Computed values

Within r²SCAN, a near-interface Ga dangling bond with three As back-bonds at Al2O3/In0.5Ga0.5As(110) (1.2 Å into the In0.5Ga0.5As from interface 1, the upper (110) face of In0.5Ga0.5As against Al2O3, total charge -1, reaction: Ga-H + H in a bond of the channel → bare Ga + H2) (remark: one path at one site in one model; the bonds that change differ from those named; not checked against measurements) is found to have an energy of the initial state relative to the neutral dangling bond alone, H2 in the gas and an electron at the conduction edge of In0.5Ga0.5As of 0.70 eV, an energy of the transition state relative to the neutral dangling bond alone, H2 in the gas and an electron at the conduction edge of In0.5Ga0.5As of 1.53 eV and an energy of the final state relative to the neutral dangling bond alone, H2 in the gas and an electron at the conduction edge of In0.5Ga0.5As of 0.63 eV.